According to PBE, PbSn (Pmma, no. 51) has a density of states within about 0.2 eV of the Fermi level of 0.176 states/eV per atom.